DFT results

Within r2SCAN, Pt2Au2ZrO5 (Pmn21) is found to have a formation enthalpy of -1.2 eV per atom.